Ag at the Σ17 (410)[001] symmetric tilt grain boundary in fcc Cu (substituting on the most open Cu site, one solute atom per 0.79 nm²) was studied in DFT (r2SCAN) (remark: this method missed its lab check), where its ΔE_seg (bulk Cu substitutional reference, negative = exothermic segregation) equals -0.87 eV.